compound  space group  system  theory  vibrational energy ħω of O in the fixed host (lower of two modes across the path) [meV]  vibrational energy ħω of O in the fixed host (higher of two modes across the path) [meV]
niobium nitride Nb2N  P-31m  interstitial O diffusion, rate-limiting transition state for 3D diffusion, O with 4 Nb and 3 N neighbors  r²SCAN  79  82